- BaMnO6Te (P312, trigonal): r2SCAN+U and HSE06 (remark: signs depend on the cell's orientation) piezoelectric stress coefficient e14 -0.08 C m⁻², piezoelectric stress coefficient e22 -0.32 C m⁻²
- NiAlCr4S8 (F-43m): r2SCAN and HSE06 (remark: signs depend on the cell's orientation) piezoelectric stress coefficient e14 0.06 C m⁻²
- CaFeO14P4V (P1, triclinic): r2SCAN+U and HSE06 (remark: signs depend on the cell's orientation) piezoelectric stress coefficient e21 0.08 C m⁻², piezoelectric stress coefficient e22 0.16 C m⁻², piezoelectric stress coefficient e23 0.06 C m⁻², piezoelectric stress coefficient e24 -0.25 C m⁻², piezoelectric stress coefficient e25 -0.07 C m⁻², piezoelectric stress coefficient e26 -0.07 C m⁻²
- Al2BaGeS6 (P1, triclinic): DFT (r2SCAN) (remark: signs depend on the cell's orientation) piezoelectric stress coefficient e11 -0.03 C m⁻², piezoelectric stress coefficient e12 0.05 C m⁻², piezoelectric stress coefficient e13 -0.07 C m⁻², piezoelectric stress coefficient e14 0.19 C m⁻², piezoelectric stress coefficient e15 0.29 C m⁻², piezoelectric stress coefficient e16 -0.06 C m⁻²
- BaCoF4 (Cc, monoclinic): PBEsol+U (remark: signs depend on the cell's orientation) piezoelectric stress coefficient e31 0.05 C m⁻², piezoelectric stress coefficient e32 0.12 C m⁻², piezoelectric stress coefficient e33 0.42 C m⁻², piezoelectric stress coefficient e35 0.02 C m⁻²
- SnHPO3 (Cc): r2SCAN+rVV10 and r2SCAN (remark: signs depend on the cell's orientation) piezoelectric stress coefficient e11 0.38 C m⁻², piezoelectric stress coefficient e12 -0.01 C m⁻², piezoelectric stress coefficient e13 0.26 C m⁻², piezoelectric stress coefficient e15 0.01 C m⁻², piezoelectric stress coefficient e24 0.21 C m⁻², piezoelectric stress coefficient e26 -0.38 C m⁻²
- SrMoF7 (P21): r2SCAN+U and HSE06 (remark: signs depend on the cell's orientation) piezoelectric stress coefficient e14 -0.14 C m⁻², piezoelectric stress coefficient e16 0.01 C m⁻², piezoelectric stress coefficient e21 0.09 C m⁻², piezoelectric stress coefficient e22 -0.05 C m⁻², piezoelectric stress coefficient e23 -0.09 C m⁻², piezoelectric stress coefficient e25 -0.06 C m⁻²
- BaMgP2Sr (Cmc2_1, orthorhombic): r2SCAN+rVV10 and r2SCAN (remark: signs depend on the cell's orientation) piezoelectric stress coefficient e15 0.05 C m⁻², piezoelectric stress coefficient e24 0.30 C m⁻², piezoelectric stress coefficient e31 -0.05 C m⁻², piezoelectric stress coefficient e32 0.44 C m⁻², piezoelectric stress coefficient e33 -0.57 C m⁻²
- hexagonal terbium indate (P6_3cm, hexagonal): DFT (r2SCAN) (remark: signs depend on the cell's orientation) piezoelectric stress coefficient e15 0.01 C m⁻², piezoelectric stress coefficient e31 -0.04 C m⁻², piezoelectric stress coefficient e33 0.01 C m⁻²
- CdCu2GeS2Te2 (C2, monoclinic): DFT (r2SCAN) (remark: signs depend on the cell's orientation) piezoelectric stress coefficient e14 0.04 C m⁻², piezoelectric stress coefficient e16 0.04 C m⁻², piezoelectric stress coefficient e21 0.05 C m⁻², piezoelectric stress coefficient e22 0.07 C m⁻², piezoelectric stress coefficient e23 -0.06 C m⁻², piezoelectric stress coefficient e25 0.03 C m⁻²
- K6MgO4 (P6_3mc, hexagonal): DFT (r2SCAN) (remark: signs depend on the cell's orientation) piezoelectric stress coefficient e15 -0.03 C m⁻², piezoelectric stress coefficient e31 0.06 C m⁻², piezoelectric stress coefficient e33 -0.17 C m⁻²
- CdBeSe2 (I-42d): DFT (r2SCAN) (remark: signs depend on the cell's orientation) piezoelectric stress coefficient e14 0.09 C m⁻², piezoelectric stress coefficient e36 0.05 C m⁻²
- BaS4Sn3 (Pm, monoclinic): r2SCAN+rVV10 and r2SCAN (remark: signs depend on the cell's orientation) piezoelectric stress coefficient e31 -0.29 C m⁻², piezoelectric stress coefficient e32 0.29 C m⁻², piezoelectric stress coefficient e33 0.22 C m⁻², piezoelectric stress coefficient e35 0.13 C m⁻²
- rubidium hydrogen selenate (RbHSeO4) (P1, triclinic): DFT (r2SCAN) (remark: signs depend on the cell's orientation) piezoelectric stress coefficient e11 0.16 C m⁻², piezoelectric stress coefficient e12 0.01 C m⁻², piezoelectric stress coefficient e13 0.04 C m⁻², piezoelectric stress coefficient e14 -0.04 C m⁻², piezoelectric stress coefficient e15 0.04 C m⁻², piezoelectric stress coefficient e16 0.05 C m⁻²
- CdZnTeSe (Cc): r2SCAN+rVV10 and r2SCAN (remark: signs depend on the cell's orientation) piezoelectric stress coefficient e11 0.02 C m⁻², piezoelectric stress coefficient e12 0.02 C m⁻², piezoelectric stress coefficient e13 0.02 C m⁻², piezoelectric stress coefficient e15 -0.09 C m⁻², piezoelectric stress coefficient e24 0.10 C m⁻², piezoelectric stress coefficient e26 0.01 C m⁻²
- CsO5PV (P2_12_12_1, orthorhombic): r2SCAN+U and HSE06 (remark: signs depend on the cell's orientation) piezoelectric stress coefficient e14 -0.06 C m⁻², piezoelectric stress coefficient e25 -0.08 C m⁻², piezoelectric stress coefficient e36 -0.03 C m⁻²